Formula, Case, Theory, Remark, Result
bcc Mo symmetric tilt Σ9 (114)/[11̄0] GB with W solute, "substituting for Mo 3.4 Å from the boundary plane, one solute atom per 0.84 nm²", r2SCAN meta-GGA, this method missed its lab check, E_seg relative to a substitutional site in bulk Mo (negative if bound) 0.01 eV
bare Cu(111) substrate, "ordered monolayer of the thiol C11H22S (R-SH → RS* + ½ H2, R = undec-10-enyl), 3.64 molecules per nm², 1 per cell", optB88-vdW on rev-vdW-DF2 geometries, this kind of calculation missed its lab check; without the metal adatoms that real thiolates bind; such changes were mostly too negative; noisy by about 0.05 eV, ΔWF upon coating -0.79 eV
"hole-induced peroxide defect (self-trapped holes, net charge +2) in amorphous In-Ga-Zn oxide of atomic ratio In:Ga:Zn = 3:2:1", -, r2SCAN meta-GGA, "a learned potential made the glass; not checked against measurements, and a related check on crystals missed", "SD of ε(+2/0) over sites at the valence band top 0.15 eV; standard deviation σ of the height of the (+2/0) defect transition level above the valence band edge, over sites at the VB top 0.16 eV"
clean ruthenium (0001) surface, "reaction Ru(dmbd)(CO)3 → Ru(dmbd)(CO)2* + CO* (Ru(dmbd)(CO)3 = tricarbonyl(2,3-dimethylbutadiene)ruthenium) at a full inhibitor layer of acetylacetone (enol) (bound by Hacac → C5H7O2* + ½ H2; 2.5 per nm²), 1.57 nm² cell, gas at 10 Pa", transition-state theory on r²SCAN+rVV10, "not checked against measurements; from a constrained structure, not a true saddle; the inhibitors move aside, over an unknown barrier; the top may be a constrained point on the way into the layer; with estimated vibrations", "log10 of the site-normalized net reaction rate in s⁻¹ at 150 °C, with competing channels neglected -15.6; log10 of the site-normalized net reaction rate in s⁻¹ at 250 °C, with competing channels neglected -13.1; log10 of the site-normalized net reaction rate in s⁻¹ at 350 °C, with competing channels neglected -11.3"
clean Si(111)-2×2 with adatoms, "band of the symmetric Si-H stretch of SiH2 bonded to C and Si (one mode per cell) at the reacting site after the step SiH3CH3(g) → SiH2CH3* + H* (at an adatom and the nearest rest atom (bare Si and bare Si)), 1.5 nm² cell", r²SCAN+rVV10, the product may have lower forms, vibrational frequency in the harmonic approximation 2173 cm^-1; fundamental frequency in the Morse oscillator model 2094 cm^-1; ω_harm (D in place of H) 1555 cm^-1
the aqueous cleavage of the Si-Cl bond of SiH3-Cl by F⁻, "3 further explicit waters, etchant at 1 mol/L, associative path", ωB97M-V/SMD//B3LYP-D4, "this method missed its lab check; rough, as its top isn't a saddle", gas-phase electronic term ΔE‡_gas of the Gibbs energy of activation at 25 °C -34.4 kJ mol⁻¹; continuum solvation contribution to ΔG‡ at 25 °C 19.2 kJ mol⁻¹; ΔZPE‡ at 25 °C 4.3 kJ mol⁻¹; finite-temperature enthalpy correction to the Gibbs free energy barrier (without ZPVE) at 25 °C 4.1 kJ mol⁻¹; −TΔS‡ at 25 °C 36.8 kJ mol⁻¹
the aqueous equilibrium [Mg(OH)(H2O)5]⁺ ⇌ [Mg(OH)2(H2O)4] + H⁺, -, r²SCAN-D4/SMD//B3LYP-D4 with 12 explicit outer waters, the same calculation in ωB97M-V/SMD missed its lab check; the method's mean absolute error on like measurements is 2.6 log units, acid dissociation constant (pKa) at 25 °C 10.5
a Ga dangling bond (backed by two As and one O) with Mg in place of the Ga near the interface of Al2O3 on Ga-terminated GaAs(001), "0.7 Å into the GaAs from interface 1, the upper cation-terminated (001) face of GaAs against Al2O3", HISS, one site in one model; the defect moves or rebonds away from this site; a hybrid's energy for a metal is a doubtful reference; not checked against measurements, passivation reaction energy (negative if exothermic) exchanging atoms with hcp Mg and α-Ga (Fermi level at mid-gap of GaAs) -2.01 eV
"bare WC(0001), ending in W", "etch step Cl2(g) → 2 Cl (each on 3 W) (Cl2 breaking its Cl-Cl bond), 0.88 nm² cell", r²SCAN+rVV10, not checked against measurements, E(product) − E(separated reactants) -6.23 eV
Ir(C2H4)Cp adsorbed on Ir(211), -, optB88-vdW//rev-vdW-DF2, the same calculation in rev-vdW-DF2 missed its lab check, "formation energy with Ir(s), CH₄(g) and H₂(g) as reference states 5.05 eV"
MoOCl₄(ads) → MoOCl₃(ads) + Cl(ads) on Si-terminated tetragonal MoSi₂(112), -, harmonic transition-state theory on RPBE//rev-vdW-DF2, "the surface itself rearranges; the barrier may be too low, as DFT didn't follow the whole path; it probably has a faster way to split", "log10 of the forward rate constant in s⁻¹ at 200 °C 12.1; log10 of the forward rate constant in s⁻¹ at 300 °C 12.2; log10 of the forward rate constant in s⁻¹ at 400 °C 12.3; log10 kb (s⁻¹ per site, unit coverages) at 300 °C 2.8; base-10 logarithm of the reactive sticking coefficient at 300 °C 0.0"
gas-phase reaction NbCl5(AsH3) → NbCl5 + AsH3, -, r²SCAN-D4//PBE0-D3(BJ), not checked against measurements, enthalpy of bond dissociation at 298 K 35.7 kJ mol⁻¹